Simulation summary

## Ga4PAs3 in Pmm2
PET-OMat-S (machine-learned potential) results
volume per atom: 23.0 Å³/atom

## AlBAs2 in P-4m2, +0.8% uniaxial strain along [001]
DFT-r2SCAN results
average Poisson strain: -0.219 %